{"compound": "SnCuScSe2Te", "space_group": "#63", "system": "Ga_Sn center, 1 in 6", "method": "BEEF-vdW", "remark": "doubtful: it includes the strain energy of another functional's geometry", "substitution energy E_sub [eV]": -0.10}
{"compound": "WMo2TaS8", "space_group": "#44", "method": "MGGAC", "calculated E_g [eV]": 0.00}